First-principles data

## HfTi3N4 in Pm-3m
PBEsol results
remark: doubtful: it includes the strain energy of another functional's geometry
energy of mixing ΔE_mix (reference states: TiN and HfN, both in space group Fm-3m): 37.57 meV atom⁻¹

## tetragonal HfN2Ti in P4/mmm
WC results
remark: doubtful: it includes the strain energy of another functional's geometry
energy of mixing ΔE_mix (reference states: TiN and HfN, both in space group Fm-3m): 37.88 meV atom⁻¹